We ran r2SCAN on BiCsGeI6 in P312, #149 and found that its bulk modulus B is 9 GPa.
When S4Se2TaW2 in P3m1, #156 ((0001) biaxial strain, ε = +2.25%) is calculated with HSE06+D3(BJ), the computed VBM–CBM gap is 0.00 eV.